Simulation summary

With r2SCAN, we obtain for ScHf2Zn [I4/mmm, No. 139] an ε′(633 nm) of 0.12 and an ε_2 at 633 nm of 17. With r2SCAN, we obtain for Cu2AgZn2 [C2/m, No. 12] an ε′(633 nm) of -17 and an ε_2 at 633 nm of 3.4. With r²SCAN+rVV10, we obtain for Y5Sb4S [I4/m, No. 87] an ε′(633 nm) of 9.7 and an ε_2 at 633 nm of 9.7. Calculations on BaLaIn2Sn2 [P-3m1, No. 164] with r2SCAN yield an ε′(633 nm) of 8.6 and an ε_2 at 633 nm of 18. Calculations on YPd2Au5 [Pbam, No. 55] with r2SCAN yield an ε′(633 nm) of -4.3 and an ε_2 at 633 nm of 16. Calculations on Hf5Ru4Pd [P4/mmm, No. 123] with r2SCAN yield an ε′(633 nm) of 5.0 and an ε_2 at 633 nm of 19. With r2SCAN, we obtain for BaMg7Ag5 [Imm2] an ε′(633 nm) of -16 and an ε_2 at 633 nm of 7.4. With r2SCAN, we obtain for MnFe2Pt [I4/mmm, No. 139] an ε′(633 nm) of 4.0 and an ε_2 at 633 nm of 27. Calculations on AgAl7 [Fmmm, No. 69] with r2SCAN yield an ε′(633 nm) of -37 and an ε_2 at 633 nm of 33. Calculations on InTeS [Cmcm, No. 63] with r²SCAN+rVV10 yield an ε′(633 nm) of 11 and an ε_2 at 633 nm of 5.0. Calculations on PdRh2Te6 [C2/m, No. 12] with r²SCAN+rVV10 yield an ε′(633 nm) of 7.2 and an ε_2 at 633 nm of 24. Calculations on CrCoIr2 [Pmm2, No. 25] with r2SCAN yield an ε′(633 nm) of -5.2 and an ε_2 at 633 nm of 44. With r2SCAN, we obtain for Zr3AgN [Pm-3m] an ε′(633 nm) of 2.0 and an ε_2 at 633 nm of 18. With r2SCAN, we obtain for SbAs2P [P4mm, No. 99] an ε′(633 nm) of -16 and an ε_2 at 633 nm of 28. Calculations on PrIrGe [Pnma, No. 62] with r2SCAN yield an ε′(633 nm) of 6.3 and an ε_2 at 633 nm of 15. Calculations on V3Mn2Rh [P4/mmm, No. 123] with r2SCAN yield an ε′(633 nm) of -0.06 and an ε_2 at 633 nm of 22. Calculations on La3YSb2 [Immm] with r²SCAN+rVV10 yield an ε′(633 nm) of 2.7 and an ε_2 at 633 nm of 11. Calculations on VPd6Pt2 [Fmmm, No. 69] with r2SCAN yield an ε′(633 nm) of -24 and an ε_2 at 633 nm of 31. Calculations on Sc3Rh7As4 [C2/m, No. 12] with r2SCAN yield an ε′(633 nm) of 4.9 and an ε_2 at 633 nm of 24. With r2SCAN, we obtain for HfNb2Sn [P4/mmm, No. 123] an ε′(633 nm) of 2.0 and an ε_2 at 633 nm of 26. With r2SCAN, we obtain for LaY2HfN4 [P2/m, No. 10] an ε′(633 nm) of 3.4 and an ε_2 at 633 nm of 0.79. With r2SCAN, we obtain for Ti2Cu2Zn [I4/mmm, No. 139] an ε′(633 nm) of -7.4 and an ε_2 at 633 nm of 28. With r2SCAN, we obtain for Y2AgAl3 [Fmmm, No. 69] an ε′(633 nm) of -2.6 and an ε_2 at 633 nm of 12. Calculations on Ca3Mg9Zn2 [Immm, No. 71] with r2SCAN yield an ε′(633 nm) of -17 and an ε_2 at 633 nm of 10. Calculations on InSn2Te3 [Immm, No. 71] with r²SCAN+rVV10 yield an ε′(633 nm) of -4.0 and an ε_2 at 633 nm of 44. With r2SCAN, we obtain for TiTaNbMo [Imm2, No. 44] an ε′(633 nm) of -3.6 and an ε_2 at 633 nm of 20. Calculations on Ba3Pb5 [Cmcm, No. 63] with r2SCAN yield an ε′(633 nm) of 2.1 and an ε_2 at 633 nm of 23. With r2SCAN, we obtain for In7Ga4 [P-6m2, No. 187] an ε′(633 nm) of -38 and an ε_2 at 633 nm of 22. With r2SCAN, we obtain for ScPdCuSi2 [I-4m2, No. 119] an ε′(633 nm) of 0.79 and an ε_2 at 633 nm of 15. With r2SCAN, we obtain for IrPdZnGa [F-43m, No. 216] an ε′(633 nm) of -3.2 and an ε_2 at 633 nm of 13. With r2SCAN, we obtain for Ba2Pd4InAs3 [P-4m2, No. 115] an ε′(633 nm) of -6.0 and an ε_2 at 633 nm of 10. Calculations on GdAl2 [Fd-3m, No. 227] with r2SCAN yield an ε′(633 nm) of -3.2 and an ε_2 at 633 nm of 24.